Q: What does PBEsol give for a Ge₂Ni₂Yb(100) slab (space group I4/mmm, tetragonal) (8.0 Å thick)?
A: The work function Φ is 4.2 eV.

Q: What does r2SCAN+rVV10 give for Rh substituting for Si in Mn3Si (space group Fm-3m) (12.5% Rh) (remark: doubtful: the cells may be in different spin or electronic states, so their differences needn't come from the stated change)?
A: The electronic density of states near the Fermi level (within about 0.4 eV) is 0.641 states/eV per atom, the DOS spin polarization near EF is -21.05 %, the total magnetization of the cell is 71 μB and the largest on-site spin moment is 3.345 μB.

Task: estimate the HSE12s result for Rb2PdSe2 (space group Immm).
Answer: calculated widest DOS gap near the Fermi level EF 1.843 eV and calculated highest occupied to lowest unoccupied eigenvalue gap 1.843 eV

Q: What does PBEsol give for a F₄HgNa₂(010) slab (space group C2/m, monoclinic) (6.8 Å thick)?
A: The ionization potential is 6.6 eV.